HSE06-D3(BJ)//r2SCAN+rVV10 run on β-phase Si₃N₄(0001) at coverages of 6.0 NH₂ nm⁻² and 6.0 NH nm⁻², reaction N-H* + N-AlMe(OiPr)* → (N)2Al(OiPr)* + CH4 (later ligand exchange; following N-H* + AlMe2(OiPr) → N-AlMe(OiPr)* + CH4; the grafted Al is bonded to one N and two NH2 of the surface), 1.50 nm² surface cell (remark: r2SCAN+rVV10 missed its lab check on barriers; a higher saddle may lie on the way; other bonds change too) finished: activation energy Ea = 1.03 eV, transition-state energy relative to the adsorbed products = 1.16 eV